First-principles data

* Si-substituted GaSb (F-43m, 3.12% Si occupancy on the Ga site, 5.5×10²⁰ cm⁻³), periodically arranged neutral dopants, cell fixed to the undoped r2SCAN+rVV10 one: r²SCAN (remark: rough, as the carriers share unlike valleys) mean lattice strain Δa/a on cell relaxation 0.101 %, dopant lattice expansion coefficient β = (Δa/a)/N 1.85 Å³
* Zr-doped MgZnO2 (Pmc2₁) with 3.12% of the Mg sites replaced by Zr (6.6×10²⁰ cm⁻³), atomically ordered alloy, neutral dopants on a regular lattice, r2SCAN cell of the dopant-free crystal: r²SCAN (remark: not checked against measurements) mean lattice strain Δa/a on cell relaxation 0.375 %, relaxed-cell strain along a 0.500 %, lattice strain along b if the cell were freed 0.396 %, stress-free strain along c 0.229 %, dopant lattice expansion coefficient β = (Δa/a)/N 5.66 Å³, calculated lattice-strain contribution to the doping-induced band gap change -0.031 eV
* 4H-SiC (P63mc) with Zn on 2.78% of the Si sites (1.3×10²¹ cm⁻³), periodic array of neutral dopants, site beside 4 C (hexagonal), at the undoped r2SCAN lattice, site symmetry 3m: r²SCAN (remark: not checked against measurements; another form is close in energy, and other methods may prefer it) mean lattice strain Δa/a on cell relaxation 0.210 %, stress-free strain along c 0.239 %, relative linear expansion perpendicular to c expected on cell optimization 0.196 %, dopant lattice expansion coefficient β = (Δa/a)/N 1.56 Å³, calculated lattice-strain contribution to the doping-induced band gap change -0.002 eV